Sc2SbTe (110) (No. 123), film 14.5 angstroms in thickness by sX-LDA (remark: doubtful: it includes the strain energy of another functional's geometry) → surface energy 0.62 J/m²
Au2GaTe3 (Cc), (010) surface, 19.7 Å film by r²SCAN+SOC (remark: doubtful: it includes the strain energy of another functional's geometry) → surface energy 0.31 J/m²
CaNbO3 (R3c), (11-20) surface, 11.1 Å film by HSE06 (remark: doubtful: it includes the strain energy of another functional's geometry) → surface energy 1.11 J/m²
Ta7Cr6 (10-11) (No. 166), film 8.4 angstroms in thickness by N12 (remark: doubtful: it includes the strain energy of another functional's geometry) → surface energy 3.31 J/m²
BaSrTe2 (110) (No. 123), film 6.8 angstroms in thickness by PBEsol → surface energy 0.29 J/m²
Na2Li2PbSb2 (0001) (No. 166), film 8.4 angstroms in thickness by HISS+SOC (remark: doubtful: it includes the strain energy of another functional's geometry) → surface energy 0.21 J/m²
MgScNi (Cmcm), (001) surface, 9.4 Å film by PBEsol → surface energy 1.40 J/m²
HfNbAu (100) (No. 129), film 5.1 angstroms in thickness by HSE06 (remark: doubtful: it includes the strain energy of another functional's geometry) → surface energy 2.15 J/m²
SrMg2PtSi (100) (No. 107), film 8.8 angstroms in thickness by PBEsol → surface energy 1.07 J/m²
Ti3TaAl2C2 (11-20) (No. 156), film 7.6 angstroms in thickness by SG4 (remark: doubtful: it includes the strain energy of another functional's geometry) → surface energy 2.89 J/m²
SrScSn (100) (No. 129), film 4.8 angstroms in thickness by WC (remark: doubtful: it includes the strain energy of another functional's geometry) → surface energy 0.84 J/m²
Mg5YAg6 (001) (No. 10), film 14.2 angstroms in thickness by r2SCAN → surface energy 0.92 J/m²
Pd2AuSn4 (10-11) (No. 166), film 3.7 angstroms in thickness by optB88-vdW (remark: doubtful: it includes the strain energy of another functional's geometry) → surface energy 0.74 J/m²
NiCu (I41/amd), (001) surface, 5.2 Å film by PET-OMat-S (machine-learned potential) → surface energy 2.08 J/m²
Ti2InN MAX phase (11-20), film 6.1 angstroms in thickness by HSE06 (remark: doubtful: it includes the strain energy of another functional's geometry) → surface energy 1.83 J/m²
Ti2NbIn (110) (No. 225), film 11.6 angstroms in thickness by r2SCAN → surface energy 1.89 J/m²
SnGeSeTe (010) (No. 160), film 6.3 angstroms in thickness by r2SCAN (remark: doubtful: it includes the strain energy of another functional's geometry) → surface energy 0.34 J/m²
BaTa2O6 (barium metatantalate) (No. 12), (010) surface, film 7.8 angstroms in thickness by LDA (remark: doubtful: it includes the strain energy of another functional's geometry) → surface energy 0.94 J/m²
ZnBi2O6 (P-31m), (10-11) surface, 9.7 Å film by SevenNet-0 (machine-learned potential) → surface energy 0.51 J/m²
RuNiCuAl2 (110) (No. 107), film 8.4 angstroms in thickness by HISS (remark: doubtful: it includes the strain energy of another functional's geometry) → surface energy 2.09 J/m²
Ca2MgSe3 (100) (No. 71), film 4.0 angstroms in thickness by LDA (remark: doubtful: it includes the strain energy of another functional's geometry) → surface energy 0.74 J/m²
AlGeP (11-20) (No. 156), film 7.8 angstroms in thickness by LDA (remark: doubtful: it includes the strain energy of another functional's geometry) → surface energy 1.13 J/m²
Ru2CuAl6 (C2/m), (100) surface, 16.7 Å film by r2SCAN → surface energy 1.70 J/m²
Pd5Cu4 (101) (No. 139), film 10.1 angstroms in thickness by r2SCAN → surface energy 1.76 J/m²
NiAgAl3 (11-20) (No. 160), film 4.2 angstroms in thickness by HSE12s (remark: doubtful: it includes the strain energy of another functional's geometry) → surface energy 1.15 J/m²
Cu2SnTe3 (Imm2), (010) surface, 12.9 Å film by LDA (remark: doubtful: it includes the strain energy of another functional's geometry) → surface energy 0.42 J/m²
MgAg2Zn (110) (No. 225), film 6.8 angstroms in thickness by r²SCAN+SOC (remark: doubtful: it includes the strain energy of another functional's geometry) → surface energy 0.95 J/m²
Fe2Co3Ni2 (100) (No. 12), film 3.8 angstroms in thickness by HSE06 (remark: doubtful: it includes the strain energy of another functional's geometry) → surface energy 2.16 J/m²
SrCaAuN (110) (No. 63), film 10.8 angstroms in thickness by HISS (remark: doubtful: it includes the strain energy of another functional's geometry) → surface energy 1.09 J/m²
MgZrPdZn (110) (No. 216), film 4.6 angstroms in thickness by r2SCAN → surface energy 1.44 J/m²
PoSe3 (001) (No. 229), film 8.8 angstroms in thickness by HSE12s (remark: doubtful: it includes the strain energy of another functional's geometry) → surface energy 0.11 J/m²
Pt3Ni4 (11-20) (No. 160), film 5.3 angstroms in thickness by r2SCAN → surface energy 2.14 J/m²